amorphous SiO2 with 4.1 OH per nm², band of the antisymmetric C-H stretch of CH3 bonded to C (2 modes per cell) at the reacting site after the step O-H* + O-Si(nPr)Cl2* → (O)2Si(nPr)Cl* + HCl (earlier: Si(nPr)Cl3 binds at O-H and loses Cl as HCl), 1.5 nm² cell by r²SCAN+rVV10 (remark: not checked against measurements; one small patch, and a learned potential made the glass; the product may have lower forms) => surface-normal component of the infrared intensity per cell 4.0 km/mol
(2×1) reconstruction of clean Si(001), band of the bend of CH bonded to three Si (2 modes per cell) at the reacting site after the step PH3(g) → PH2* + H* (at the two atoms of one dimer (bare Si and bare C)), A_cell = 2.4 nm² by DFT (PBEsol) (remark: not checked against measurements; the product may have lower forms) => surface-normal component of the infrared intensity per cell 1.6 km/mol
hydroxylated monoclinic HfO2(-111) slab carrying 2.3 bridging and 2.3 terminal OH groups per square nanometer, band of the twist of CH2 bonded to C and Si (mixed with the rock of CH3 bonded to C; the lower in wavenumber of 2 such; one mode per cell) at the reacting site after the step O-H* + Si(nPr)Cl3 → O-Si(nPr)Cl2* + HCl, A_cell = 1.3 nm² by r²SCAN+rVV10 (remark: not checked against measurements; the product may have lower forms) => surface-normal component of the infrared intensity per cell 0.1 km/mol
(0001)-oriented β-Si3N4 with 6.0 NH2 and 6.0 NH surface species per nm², band of the Si-N stretch of NH bonded to Ru and Si (one mode per cell) at the reacting site after the step N-H* + RuCp2 → N-Ru(C5H5)* + CpH, A_cell = 1.5 nm² by DFT (PBEsol) (remark: not checked against measurements; the product may have lower forms; rough, from few k-points) => per-cell infrared absorption intensity summed over x and y in the surface plane 2.8 km/mol